r2SCAN+U predicts that CeCaKBr6 (space group P-31c) has a theoretical VBM–CBM gap of 2.1 eV.